compound; space group; system; method; remark; result
La₃Rh₄Ge₄; Immm; r2SCAN structure, axes a < b < c; GGA-PBEsol; -; "Sharvin conductance per unit area through the (001) plane 0.201 ×10¹⁵ S/m²; Sharvin conductance per unit area through the (100) plane 0.394 ×10¹⁵ S/m²; Sharvin conductance per unit area through the (010) plane 0.357 ×10¹⁵ S/m²; Sharvin conductance per unit area through the (110) plane 0.374 ×10¹⁵ S/m²; Sharvin conductance per unit area through the (101) plane 0.393 ×10¹⁵ S/m²; Sharvin conductance per unit area through the (011) plane 0.354 ×10¹⁵ S/m²"
C14 YOs₂; P6₃/mmc; -; r²SCAN; "not checked against measurements; the lattice has imaginary phonons at 295 K in one or more functionals"; "Sharvin conductance per unit area through the (0001) plane 0.803 ×10¹⁵ S/m²; Sharvin conductance per unit area through the (101̄0) plane 0.602 ×10¹⁵ S/m²; Sharvin conductance per unit area through the (112̄0) plane 0.612 ×10¹⁵ S/m²; Sharvin conductance per unit area through the (101̄1) plane 0.701 ×10¹⁵ S/m²; orientation-averaged ballistic conductance per unit area 0.715 ×10¹⁵ S/m²"
TaIr; Pmma; -; r²SCAN + spin-orbit coupling; "not checked against measurements; the lattice has imaginary phonons at 295 K in one or more functionals"; "Sharvin conductance per unit area through the (111) plane 0.938 ×10¹⁵ S/m²; orientation-averaged ballistic conductance per unit area 0.794 ×10¹⁵ S/m²"